Crystal; Space group; Case; Theory; Result
CdLaSn; P63/mmc; -; HSE06; lowest optical phonon at the zone centre (negative if imaginary) 18.11 cm⁻¹
rutile O2Ti; P42/mnm; -; LDA; lowest optical phonon at the zone centre (negative if imaginary) 94.95 cm⁻¹
LiNa2PSe4; I-4; -; LDA; lowest optical phonon at the zone centre (negative if imaginary) -25.69 cm⁻¹
BrHIY; P63mc; -1% uniaxial strain along [0001]; rVV10; lowest optical phonon at the zone centre (negative if imaginary) 20.32 cm⁻¹
IrPdPt2; P4/mmm; -; PBEsol; lowest optical phonon at the zone centre (negative if imaginary) 88.99 cm⁻¹
CaO2; Pa-3; -; HSE06; lowest optical phonon at the zone centre (negative if imaginary) 132.1 cm⁻¹
Ba2Cd2Cu2S5; C2/m; -1% uniaxial strain along [001]; PBEsol; lowest optical phonon at the zone centre (negative if imaginary) 36.38 cm⁻¹
CoInO4; P21/c; on the lattice of IrInO4; r²SCAN; lowest optical phonon at the zone centre (negative if imaginary) -28.91 cm⁻¹
Pt2SSe3; Cm; at 6 GPa; rVV10; lowest optical phonon at the zone centre (negative if imaginary) 91.09 cm⁻¹
S2Se4TaW2; P3m1; -; rVV10; lowest optical phonon at the zone centre (negative if imaginary) 16.12 cm⁻¹
AlMoV4; P4/mmm; at 2 GPa; PBEsol; lowest optical phonon at the zone centre (negative if imaginary) 104.2 cm⁻¹
WC-type MoP; -; -; r²SCAN; "lowest optical phonon at the zone centre (negative if imaginary) 398.8 cm⁻¹; resistivity from phonons at 300 K (in the basal plane) 12.47 μΩ cm; resistivity from phonons at 300 K (along c) 9.162 μΩ cm; electron-phonon coupling constant λ 0.280; electrons' mean free path at 300 K 10.63 nm"
AgF6PbRb; P312; -; HSE06; lowest optical phonon at the zone centre (negative if imaginary) 33.77 cm⁻¹
B3N4Ti; Pm; -; PET-MAD-S 1.6 (machine-learned potential); lowest optical phonon at the zone centre (negative if imaginary) 167.0 cm⁻¹
4H-SnS2; P63mc; +3.6% shear strain between [0001] and [1-100]; HSE06+D3; lowest optical phonon at the zone centre (negative if imaginary) 20.16 cm⁻¹
Mn5S4Se; Cm; on the lattice of Cd5S4Se; r²SCAN; lowest optical phonon at the zone centre (negative if imaginary) 68.24 cm⁻¹